{"formula": "monoclinic LuHfGe4", "sg": "Pm", "xc": "r2SCAN", "a-axis length [Å]": 3.851, "b lattice parameter [Å]": 3.777, "c [Å]": 7.989, "density ρ [g/cm3]": 9.482, "avg. NN distance rNN [Å]": 2.684, "average distance from Lu to its 10 nearest neighbors [Å]": 2.974}
{"formula": "RuRhZnSn", "sg": "F-43m", "xc": "r2SCAN", "a-axis length [Å]": 6.195, "density ρ [g/cm3]": 10.84, "avg. NN distance rNN [Å]": 2.683}
{"formula": "trigonal RbLiGeF6", "sg": "P312", "xc": "r2SCAN", "a-axis length [Å]": 5.132, "c [Å]": 6.080, "density ρ [g/cm3]": 3.341, "avg. NN distance rNN [Å]": 1.940}
{"formula": "tetragonal CaMgS2", "sg": "P4/mmm", "case": "+3.6% biaxial strain in the (001) plane", "xc": "HSE06", "a-axis length [Å]": 4.013, "c [Å]": 5.393, "density ρ [g/cm3]": 2.458, "avg. NN distance rNN [Å]": 2.696, "minimum first-shell distance around S [Å]": 2.696, "longest S bond length in the first coordination shell [Å]": 2.837}
{"formula": "tetragonal Mg3CdTe4", "sg": "P-4m2", "xc": "HSE06", "a-axis length [Å]": 4.596, "c [Å]": 12.93, "density ρ [g/cm3]": 4.229, "avg. NN distance rNN [Å]": 2.804}
{"formula": "trigonal HfPt2Se6", "sg": "P-3m1", "case": "at 8 GPa", "xc": "r²SCAN+D3(BJ)", "a-axis length [Å]": 3.662, "c [Å]": 15.24, "density ρ [g/cm3]": 9.780, "avg. NN distance rNN [Å]": 2.527, "average distance from the Hf site to its 6 nearest neighbors [Å]": 2.631}
{"formula": "ZrCoGe", "sg": "P4/nmm", "xc": "r2SCAN", "a-axis length [Å]": 3.814, "c [Å]": 6.432, "density ρ [g/cm3]": 7.910, "avg. NN distance rNN [Å]": 2.525}
{"formula": "TaNb", "sg": "Cmmm", "xc": "PBEsol", "a-axis length [Å]": 3.272, "b lattice parameter [Å]": 4.648, "c [Å]": 4.632, "density ρ [g/cm3]": 12.91, "avg. NN distance rNN [Å]": 2.835}
{"formula": "monoclinic Cu2CdGeSeTe3", "sg": "Cm", "case": "-1.5% biaxial strain in the (001) plane", "xc": "r2SCAN", "a-axis length [Å]": 8.465, "b lattice parameter [Å]": 8.483, "c [Å]": 7.299, "density ρ [g/cm3]": 5.975, "avg. NN distance rNN [Å]": 2.503, "minimum first-shell distance around Te [Å]": 2.555}
{"formula": "tetragonal Al3NAs2", "sg": "I-4m2", "case": "at 8 GPa", "xc": "r2SCAN", "a-axis length [Å]": 3.665, "c [Å]": 14.74, "density ρ [g/cm3]": 4.106, "avg. NN distance rNN [Å]": 2.161, "minimum first-shell distance around N [Å]": 1.983, "longest N bond length in the first coordination shell [Å]": 1.983}
{"formula": "CsTlCu2Br3Cl", "sg": "P1", "case": "+2.4% biaxial strain in the (001) plane", "xc": "r2SCAN", "a-axis length [Å]": 6.912, "b lattice parameter [Å]": 7.218, "density ρ [g/cm3]": 4.416, "avg. NN distance rNN [Å]": 2.481, "minimum first-shell distance around Cl [Å]": 2.124, "longest Cl bond length in the first coordination shell [Å]": 2.124}
{"formula": "orthorhombic PH2F3", "sg": "Cmcm", "case": "at 0.5 GPa", "xc": "HSE06+D3", "a-axis length [Å]": 5.684, "b lattice parameter [Å]": 7.787, "c [Å]": 6.097, "density ρ [g/cm3]": 2.215, "avg. NN distance rNN [Å]": 1.496, "minimum first-shell distance around H [Å]": 1.380}